Task: estimate the RPBE//r2SCAN+rVV10 result for the reaction Cr(hfac)2* + F* → Cr vacancy + CrF(hfac)2(g) at a top Cr atom (originally bonded to 5 F) on CrF3(01-12) at its fivefold site (1.27 nm² cell) (remark: not checked against measurements; a state may be metastable; includes a rearrangement of the surface).
Answer: energy to desorb the etch product 0.42 eV

Task: estimate the RPBE//r2SCAN+rVV10 result for the reaction Sn(NH2)4* → Sn vacancy + Sn(NH2)4(g) at a top Sn atom (originally bonded to 5 O and 1 F) on SnO2(110) (rutile, fluorinated, F coverage 9.3 nm⁻²) (1.29 nm^2 surface supercell) (remark: not checked against measurements; a state is an ion pair, not a neutral adsorbed molecule; a state may be metastable; sensitive to the slab's thickness).
Answer: energy to desorb the etch product 2.19 eV

Task: estimate the HSE06-D3(BJ)//r2SCAN+rVV10 result for the reaction Hf(TMEDA)* + 4 F* → Hf vacancy + HfF4(TMEDA)(g) (TMEDA = tetramethylethylenediamine) at a top Hf atom (originally bonded to 6 F; already out on the surface, 6.3 Å from its lattice site) on fluorinated monoclinic HfO2(-111), with 18.3 F per nm² (in a rebuilt form of the surface, 1.31 nm² cell) (remark: not checked against measurements; the surface has many rebuilt forms, and lower ones may exist; the surface is metastable, as it has a lower form).
Answer: energy to desorb the etch product 3.27 eV

Q: What does r2SCAN+rVV10 give for the reaction Al(SCH3)3* + 3 H* (on O) → Al vacancy holding 3 H + Al(SCH3)3(g) at a top Al atom (originally bonded to 3 O) on clean (0001)-oriented α-Al2O3 slab (1.37 nm^2 surface supercell) (remark: not checked against measurements)?
A: The energy to desorb the etch product is 6.59 eV.

Task: estimate the ωB97M-V//r2SCAN+rVV10 result for the reaction Sc(TMEDA)* + 3 F* → Sc vacancy + ScF3(TMEDA)(g) (TMEDA = tetramethylethylenediamine) at a top Sc atom (originally bonded to 6 F) on ScF3 (100) facet at its site of sixfold coordination (1.62 nm^2 surface supercell) (remark: not checked against measurements; includes a rearrangement of the surface; the vacancy's form may be peculiar to r2SCAN+rVV10).
Answer: energy to desorb the etch product 4.91 eV

Q: What does r2SCAN+rVV10 give for the reaction Al(acnac)2* + F* → Al vacancy + AlF(acnac)2(g) (acnac = 4-iminopent-2-en-2-olate) at a top Al atom (originally bonded to 6 F) on α-AlF3(01-12) at its sixfold-coordinated site (1.92 nm^2 surface supercell) (remark: not checked against measurements; a state may be metastable)?
A: The energy to desorb the etch product is 5.86 eV.

Task: estimate the r2SCAN+rVV10 result for the reaction Ag(C2H5)* → Ag vacancy + Ag(C2H5)(g) at a top Ag atom (originally bonded to 4 Cl) on AgCl(100) surface (1.81 nm^2 surface supercell) (remark: not checked against measurements; a state may be metastable; the whole slab distorted, so it may not be the real surface).
Answer: energy to desorb the etch product 2.60 eV

Task: estimate the rev-vdW-DF2//r2SCAN+rVV10 result for the reaction Sn(C2H5)4* → Sn vacancy + Sn(C2H5)4(g) at a top Sn atom (originally bonded to 6 F) on SnF4(001) surface (1.65 nm^2 surface supercell) (remark: not checked against measurements; a ligand is more a radical than an anion; a state is an ion pair, not a neutral adsorbed molecule; a state may be metastable; its electronic state is in doubt).
Answer: energy to desorb the etch product 1.14 eV

Task: estimate the rev-vdW-DF2//r2SCAN+rVV10 result for the reaction Hf(OCH3)4* → Hf(OCH3)4(g) at the added Hf atom (originally bonded to 6 F) on HfF4(100) with an extra HfF4 formula unit (1.52 nm^2 surface supercell) (remark: not checked against measurements).
Answer: energy to desorb the etch product 2.39 eV

Q: What does ωB97M-V//r2SCAN+rVV10 give for the reaction Ga(dmae)3* + 3 H* (on O) → Ga vacancy holding 3 H + Ga(dmae)3(g) (dmae = 2-dimethylaminoethoxide) at a top Ga atom (originally bonded to 3 O) on bare β-Ga2O3(010) (1.37 nm² cell) (remark: not checked against measurements; a state may be metastable; crowded by its periodic images; the surface is metastable, as it has a lower form)?
A: The energy to desorb the etch product is 5.51 eV.

Q: What does RPBE//r2SCAN+rVV10 give for the reaction Cu(CNCH3)* + 2 Cl* → Cu vacancy + CuCl2(CNCH3)(g) at a top Cu atom (originally bonded to 4 Cl) on CuCl2(001) surface (1.67 nm^2 surface supercell) (remark: not checked against measurements; a lower magnetic state may exist; a structure isn't fully relaxed; another spin state is close in energy; includes a change of distant moments; its electronic state is in doubt)?
A: The energy to desorb the etch product is 0.78 eV.

Q: What does rev-vdW-DF2//r2SCAN+rVV10 give for the reaction ZnI* + Cl* → Zn vacancy + ZnClI(g) at a top Zn atom (originally bonded to 4 Cl) on δ-ZnCl2 cut to expose its (100) plane (1.82 nm^2 surface supercell) (remark: not checked against measurements)?
A: The energy to desorb the etch product is 2.23 eV.